DFT results

Zr2NiRuBi2 (I-42d, #122); r²SCAN (remark: signs depend on the cell's orientation); Pockels coefficient (r41) -0.54 pm/V; Pockels coefficient (r63) -0.17 pm/V